First-principles data

Formula  Space group  System  Method  Remark  Result  measured
SnPSe  Pnna  -  r2SCAN+rVV10  -  formation energy -0.2 eV/atom  -
CmPd₃  Pm-3m  +3% strain applied along the [110] axis  DFT-r2SCAN  -  magnetic moment 0.0 μB/atom  -
Zr₂PdCu  P4/mmm  -1% strain applied along the [110] axis  EAM (force field)  doubtful: it relaxed to a cell whose proportions differ from the given one's by over 8%  energy relative to the unstrained cell 0.245 meV/atom; uniaxial stress, positive in tension -0.618 GPa  -
anti-rutile dititanium nitride  -  biaxial ε∥ = +1.2%, (110) plane  DFT-r2SCAN  -  strain normal to the (110) plane -0.610 %  -
CrCoNi₆  I4/mmm  -  DFT-r2SCAN  doubtful: it includes the strain energy of another functional's geometry  formation energy 0.0 eV/atom  -
Cs₃MoO₃F₃  R3  -  PET-MAD-S 1.6+D3(BJ) (machine-learned potential)  -  elastic constant C44 12.53 GPa; Poisson's ratio (Hill average) 0.377; longitudinal speed of sound in a polycrystal 3.155 km/s; transverse speed of sound in a polycrystal 1.400 km/s; elastic Debye temperature 169.9 K  -
Na₂InBiI₆  R3  biaxial ε∥ = +1%, (0001) plane  B3PW91  -  computed band gap 2.7 eV  -
stannite-type copper cadmium tin selenide  -  under uniaxial strain of -3% in the [100] direction, other dimensions fixed  DFT-PBEsol  -  computed band gap 0.0 eV  unstrained Cu2CdSnSe4 (tetragonal, I-42m): band gap = 0.89 eV